DFT results

## HfZrZnIn intermetallic in No. 139
HSE results
density of states within about 0.2 eV of the Fermi level: 0.650 states/eV per atom

## YAgS2 (yttrium silver sulfide) in No. 156
PET-MAD-S 1.6+D3(BJ) (machine-learned potential) results
bulk modulus: 66 GPa

## NbRh intermetallic in No. 221
MS2 results
density of states within about 0.2 eV of the Fermi level: 1.687 states/eV per atom
mean Fermi velocity: 4.054 10⁵ m/s

## PtMn3B2 in Fmm2
MACE-MPA-0 (machine-learned potential) results
formation energy: -0.29 eV per atom

## Rb2PdAs2 (rubidium palladium arsenide) in No. 63
r²SCAN results
highest zone-centre vibration of the computed cell: 287.7 cm⁻¹

## ErIrSi3 in I4mm
HSE12s results
magnetic moment: 0.48 μB per atom

## Sc2TaNbO8 (scandium tantalum niobium oxide) in No. 3
AM05 results
mean electronic relative permittivity: 5.323
long-wavelength refractive index (mean over directions): 2.307

## In2GaAl3As6 in P-4m2, on the lattice of In2GaAl3Sb6
M06-2X results
theoretical band gap: 1.99 eV

## Mg2TiO4 (magnesium titanium oxide) in No. 74
GW (G₀W₀@PBEsol) results
theoretical smallest direct gap: 6.498 eV

## W3Ti intermetallic in No. 25, lattice fixed to that of W3Mo
r²SCAN results
electron-phonon coupling constant λ: 0.582
electrons' mean free path at 300 K: 2.733 nm

## half-Heusler TiPtGe in No. 216, uniaxial strain ε = +1% along [111]
PBEsol on HSE06 bands with spin–orbit coupling results
hole mobility at 300 K (mean over directions): 93.88 cm²/(V s)
hole mobility at 300 K (along the stress): 57.22 cm²/(V s)
hole mobility at 300 K (across the stress, on average): 112.2 cm²/(V s)

## LaFeF6 (lanthanum iron fluoride) in No. 225, biaxially strained by +1.6% in the (110) plane
PBEsol+DMFT results
largest lasting moment of a d shell in the paramagnet: 4.813 μB
largest instantaneous moment of a d shell: 4.831 μB

## LiScNiSi (lithium scandium nickel silicide) in No. 216, biaxially strained by +2.4% in the (001) plane
rev-vdW-DF2 results
volume: 13.5 Å³ per atom

## InSn intermetallic in No. 123, under an applied pressure of 1 GPa
HSE results
theoretical band gap: 0.00 eV
expt.: InSn (phase not stated) at ambient pressure: band gap 0 eV (a metal, no gap)

## YIr2Zn intermetallic in No. 160, lattice fixed to that of YCo2Zn
vdW-DF2 results
density of states within about 0.2 eV of the Fermi level: 0.888 states/eV per atom
mean Fermi velocity: 2.699 10⁵ m/s

## LaIrIn2 intermetallic in No. 63
GGA-PBEsol results
volume: 22.7 Å³ per atom